Computed values

crystal, space group, system, theory, remark, surface energy γ [J/m²]
Li6BaCa3P2N8 (10-10) surface, No. 164, -, r2SCAN, perhaps lowered by a distortion, 0.91
Au3Zn (101) surface, No. 139, -, r2SCAN, -, 0.97
V2W, I4/mmm, (001) surface, r2SCAN, -, 2.97
MgHfAs2 (01-12) surface, No. 156, -, r2SCAN, -, 0.72